Sc2SrSnO6 (R3); DFT (PBE) (remark: doubtful); hole conductivity effective mass (directional harmonic mean): 2.576 m_e
vacancy-ordered double perovskite Cs2MoCl6 (Fm-3m); r2SCAN meta-GGA; calculated band-gap energy: 0.00 eV
monoclinic copper diphosphide (#14), +2.4% [010] uniaxial strain, lateral dimensions fixed; DFT (PBEsol) (remark: doubtful); hole conductivity effective mass (directional harmonic mean): 0.407 m_e
Be2C (Fm-3m), +2.4% biaxial strain in the (110) plane; HSE06@PBE; calculated minimum vertical band gap: 4.546 eV
rhombohedral Na<sub>2</sub>AlBZrO<sub>6</sub> (#160); MACE-MPA-0 (machine-learned potential); cell volume per atom: 13.0 Å3/atom
tetragonal PdPtGaAl (#99), lattice parameters set to PdNiGaAl values; DFT (PBE); electronic density of states near the Fermi level (within about 0.2 eV): 0.352 states/eV per atom; ⟨v<sub>F</sub>⟩: 8.724 10⁵ m/s
hexagonal MoReS<sub>4</sub> (#187); DFT-LDA; electronic density of states near the Fermi level (within about 0.2 eV): 0.519 states/eV per atom
hexagonal Mn<sub>6</sub>IrPd (#187), uniaxially strained by +0.8% along [0001]; DFT (PBE); average Poisson strain: -0.221 %
CdZnTe2 (P3m1); DFT (PBEsol); unit-cell edge length a: 4.422 angstrom; length of lattice vector c: 7.324 angstrom; mass per unit volume: 5.797 g/cc; mean nearest-neighbour distance: 2.679 angstrom
monoclinic Be<sub>3</sub>ZnO<sub>4</sub> (#6); rSCAN; calculated minimum vertical band gap: 4.366 eV
orthorhombic Hf<sub>3</sub>CoPd<sub>2</sub>Ge<sub>3</sub> (#38), under +2.25% shear between [010] and [100]; r2SCAN meta-GGA; electronic density of states near the Fermi level (within about 0.2 eV): 0.553 states/eV per atom
Hg3Zn5Se8 (Pm), +2% biaxial strain in the (001) plane, other dimensions held; DFT (PBE); strain-induced change in total energy: 6.780 meV per atom; half-trace of the in-plane stress tensor (compression negative): 2.093 GPa